1. F1 La1 Te1 (P-6m2): PET-MAD-S 1.6 (machine-learned potential) shear modulus (Hill average) 37.54 GPa, Young's modulus (Hill average) 96.10 GPa, energy relative to the P63/mmc structure -3.37 meV/atom, Poisson's ratio (Hill average) 0.280, longitudinal speed of sound in a polycrystal 4.344 km/s, transverse speed of sound in a polycrystal 2.402 km/s
2. Gd3 N1 Sc1 (Pm-3m): MACE-MPA-0 (machine-learned potential) shear modulus (Hill average) 44.03 GPa, Young's modulus (Hill average) 108.8 GPa, elastic constant C11 116.1 GPa, elastic constant C12 44.90 GPa, elastic constant C44 50.76 GPa, Poisson's ratio (Hill average) 0.236
3. Cu1 Ga1 N2 Ti4 (P-6m2): PBEsol (remark: doubtful: two programs disagree under PBEsol) shear modulus (Hill average) 66.85 GPa, Young's modulus (Hill average) 177.3 GPa, Poisson's ratio (Hill average) 0.326, longitudinal speed of sound in a polycrystal 6.627 km/s, transverse speed of sound in a polycrystal 3.366 km/s, elastic Debye temperature 485.1 K
4. Pb2 S3 Se1 Sn2 (Cm): PBEsol shear modulus (Hill average) 32.44 GPa, Young's modulus (Hill average) 82.03 GPa, Poisson's ratio (Hill average) 0.264, longitudinal speed of sound in a polycrystal 3.865 km/s, transverse speed of sound in a polycrystal 2.187 km/s, elastic Debye temperature 246.6 K
5. Cs2 F4 O2 Os1 (C2/m): SevenNet-l3i5 (machine-learned potential) shear modulus (Hill average) 7.59 GPa, Young's modulus (Hill average) 19.74 GPa, highest zone-centre vibration of the computed cell 894.5 cm⁻¹, Poisson's ratio (Hill average) 0.301, longitudinal speed of sound in a polycrystal 2.265 km/s, transverse speed of sound in a polycrystal 1.209 km/s
6. Ga1 Li1 S1 Se1 (I212121): SevenNet-0 (machine-learned potential) shear modulus (Hill average) 17.09 GPa, Young's modulus (Hill average) 44.03 GPa, Poisson's ratio (Hill average) 0.288, longitudinal speed of sound in a polycrystal 4.051 km/s, transverse speed of sound in a polycrystal 2.210 km/s, elastic Debye temperature 260.8 K
7. C1 Hf2 Si1 (P63/mmc): PET-OMAD-S (machine-learned potential) shear modulus (Hill average) 98.72 GPa, Young's modulus (Hill average) 245.7 GPa, elastic constant C11 260.3 GPa, elastic constant C12 91.64 GPa, elastic constant C13 115.9 GPa, elastic constant C33 279.7 GPa
8. I1 Li1 O6 Ti2 (R3): PBEsol shear modulus (Hill average) 51.35 GPa, Young's modulus (Hill average) 135.7 GPa, elastic constant C11 197.1 GPa, elastic constant C12 112.9 GPa, elastic constant C13 93.44 GPa